First-principles data

## ordered Sn0.25Si0.75 (space group P3m1), -3% uniaxial strain along [0001]
DFT-PBEsol results
lowest zone-center optical phonon frequency (negative if imaginary): 50.73 1/cm
lattice thermal conductivity (κxx + κyy + κzz)/3 at 300 K: 38.30 W m-1 K-1
in-plane (⊥ c) lattice thermal conductivity at 300 K: 46.30 W m-1 K-1
c-axis lattice thermal conductivity at 300 K: 22.30 W m-1 K-1
isotopically pure lattice thermal conductivity κ_pure at 300 K, averaged over x, y and z: 42.28 W m-1 K-1

## TaPd (space group P4/nmm), +3% biaxial strain in the (001) plane, other dimensions held
DFT-r2SCAN results
lowest zone-center optical phonon frequency (negative if imaginary): 119.0 1/cm

## InAl2BSb4 (space group P3m1)
DFT-PBEsol results
lowest zone-center optical phonon frequency (negative if imaginary): 29.22 1/cm

## Sc3ZnAl2 (space group P4/mmm)
DFT-PBEsol results
lowest zone-center optical phonon frequency (negative if imaginary): 118.2 1/cm

## Ca2MgSbAs (space group Cmc2_1)
DFT-PBEsol results
lowest zone-center optical phonon frequency (negative if imaginary): 68.29 1/cm

## Mg3V2O8 (space group Cmce), +1.2% uniaxial strain along [001]
DFT-PBEsol results
lowest zone-center optical phonon frequency (negative if imaginary): 135.1 1/cm
direction-averaged optical dielectric constant: 3.793
mean long-wavelength refractive index: 1.948

## SrMgF4 (space group I41/a)
PET-MAD-S 1.6+D3(BJ) (machine-learned potential) results
lowest zone-center optical phonon frequency (negative if imaginary): 54.30 1/cm

## KRb3Sr4Bi4 (space group I4mm), +1.2% biaxial strain in the (001) plane
SevenNet-0+D3(BJ) (machine-learned potential) results
remark: doubtful: it relaxed to a cell whose proportions differ from the given one's by over 8%
lowest zone-center optical phonon frequency (negative if imaginary): 34.59 1/cm

## WNi6Zn (space group P4/mmm), +2% biaxial strain in the (001) plane
DFT-HSE06 results
lowest zone-center optical phonon frequency (negative if imaginary): 122.6 1/cm

## PdCuZnAl (space group P4mm)
PET-OMat-S (machine-learned potential) results
lowest zone-center optical phonon frequency (negative if imaginary): 112.9 1/cm

## RbK3Na2As2 (space group P3m1), -1% uniaxial strain along [11-20]
DFT-r2SCAN results
lowest zone-center optical phonon frequency (negative if imaginary): 48.99 1/cm

## wurtzite ZnS (space group P6_3mc), +1.5% shear strain between [0001] and [1-100]
SG4 results
lowest zone-center optical phonon frequency (negative if imaginary): 65.46 1/cm
direction-averaged optical dielectric constant: 5.956
mean long-wavelength refractive index: 2.441
measured: unstrained ZnS (phase not stated): electronic permittivity = 5.1 (from n squared); unstrained ZnS (zincblende, F-43m): refractive index = 2.25 (at 10600 nm)